We ran TPSS on rock-salt tantalum(IV) carbide (remark: doubtful) and found that its density of states within about 0.4 eV of the Fermi energy is 0.308 states/eV per atom.
We ran r2SCAN+SOC on AlCNb [R3m] (remark: doubtful: it includes the strain energy of another functional's geometry) and found that its formation energy is -0.34 eV/atom.
We ran PBEsol on Si2GeSn [Pmm2] and found that its G_VRH is 44.35 GPa, its aggregate Young's modulus Y (VRH) is 110.1 GPa, its Hill-averaged Poisson ratio is 0.241, its hardness (Vickers, empirical estimate) is 6.696 GPa, its aggregate compressional wave velocity VP is 5.493 km/s and its polycrystalline transverse sound velocity is 3.208 km/s.
We ran PBEsol on BInN2 [P-4m2] (under biaxial strain of -3% in the (001) plane) and found that its theoretical bandgap is 0.66 eV.